Computed values

## bare Cu(111) versus amorphous SiO2 with 4.1 OH per nm², initial uptake of tetrakis(tert-butoxo)hafnium after the inhibitor butylphosphonic acid (100 Pa; a layer with a one-molecule gap in each cell wherever it stays), precursor at 10 Pa
transition-state theory on rev-vdW-DF2//r2SCAN+rVV10 (no better than guessing on published processes) results
remark: this method missed its lab check on sticking probabilities; first steps on ideal surfaces, not a film's selectivity; one patch of a glass that a learned potential made; the limits are for a further step that takes 1 s or no time; the slab has a lower form; this approach missed its lab check on selectivity; uptake on Cu(111) is rough; uptake on SiO2 may be too high
log10 uptake-rate ratio, Cu(111) over SiO$_2$, at 150 °C (lower bound): -42.4
log10 uptake-rate ratio, Cu(111) over SiO$_2$, at 250 °C (lower bound): -36.1
log10 uptake-rate ratio, Cu(111) over SiO$_2$, at 350 °C (lower bound): -31.7
maximum log10 ratio of uptake rates, Cu(111) over SiO$_2$, at 150 °C (upper bound): -38.4
maximum log10 ratio of uptake rates, Cu(111) over SiO$_2$, at 250 °C (upper bound): -32.6
maximum log10 ratio of uptake rates, Cu(111) over SiO$_2$, at 350 °C (upper bound): -28.6